[r²SCAN] AgNb2O6 [Immm]: D_calc = 5.67 g/cm3, signed distance to the hull of all other phases (positive above) = 57 meV/atom, cohesive energy (E_coh) = 5.87 eV atom⁻¹
[r²SCAN+rVV10] aluminum arsenate [P3121]: D_calc = 3.45 g/cm3, signed distance to the hull of all other phases (positive above) = 35 meV/atom, cohesive energy (E_coh) = 5.24 eV atom⁻¹ [experiment: density 3.32 g/cm³ (alarsite)]
[r²SCAN+U] BCuO2 [I-42d]: D_calc = 5.48 g/cm3
[r²SCAN+rVV10] O3RbW [P63/mmc]: D_calc = 7.60 g/cm3, signed distance to the hull of all other phases (positive above) = 128 meV/atom, cohesive energy (E_coh) = 5.76 eV atom⁻¹, total density of states (TDOS) at EF = 0.31 per eV per atom